Computed values

crystal, symmetry, system, method, calculated lowest direct bandgap [eV]
orthorhombic BeCdSe₂, Pmn2₁, "(100) slab, 5.8 Å thin film", mTASK, 3.542
monoclinic tin niobate, C2/c, "(001) slab, 8.3 Å thin film", HSE06, 3.520